Simulation summary

When MgCdGe2P4 (I-4) is calculated with AMSET without the carriers' screening of phonons (r²SCAN's bands fitted to HSE06's, with spin-orbit coupling), the μn at 900 K from AMSET is 51 cm²/Vs, the thermoelectric power from AMSET for 10¹⁹ electrons/cm³ at 900 K is -476 μV K⁻¹, the electron drift mobility along the second-best axis at T = 900 K from AMSET is 50 cm²/Vs, the electron POP scattering rate at 900 K (undoped crystal) is 66.0 per ps, the Fröhlich scattering fraction for electrons in the impurity-free crystal at 900 K is 88 % and the σ (AMSET, ne = 10¹⁹ cm⁻³, T = 900 K) is 62 S/cm.

When Mn4H7 (P21/m) is calculated with HSE06 hybrid DFT, the computed band gap is 2.23 eV.

When La2GeTe4 (C2/m) is calculated with HSE06 hybrid DFT, the computed band gap is 1.18 eV.

We ran r²SCAN+rVV10 on InSiSe3 (P-31m) and found that its r2SCAN-BTE κl ∥ a at 300 K is 4.27 W/m-K, its b-axis lattice thermal conductivity at 300 K from the Boltzmann transport equation with r2SCAN is 4.27 W/m-K, its c-axis phonon thermal conductivity κph at T = 300 K (Boltzmann transport equation, r²SCAN meta-GGA) is 1.53 W/m-K, its phonon MFP at 50% of cumulative κL at 300 K from the Boltzmann transport equation with r2SCAN is 53.9 nm, its mean κ_lat at 300 K with no phonon–isotope scattering (r2SCAN phonon BTE) is 3.39 W/m-K and its 4ph scattering rate Γ_4ph normalised by the total rate for heat-carrying modes at 300 K (BTE with r2SCAN force constants) is 5.5 %.

We ran r²SCAN, for the best-conducting or the mean polarisation on Ti3Mn2Rh (P4/mmm) (remark: above a zero of ε1 at 0.94 eV that is too damped to count) and found that its Epl of the lowest plasmon mode (best-conducting or average polarization) is 10.24 eV.

We ran r²SCAN+rVV10 on wurtzite LiCl and found that its total magnetic moment per atom is 0.00 Bohr magnetons per atom.

We ran r2SCAN meta-GGA on MnP-type PdSi (Pnma) and found that its frequency increase Δω of the highest Raman mode on a linear contraction of 1% is 16.2 1/cm.

We ran perturbation theory (r²SCAN) on ordered Mg0.75Zn0.25Se (Pmn21) (temperature: 900, bands: hse06, carriers: holes, doping: 19) and found that its AMSET input high-frequency relative permittivity is 4.7.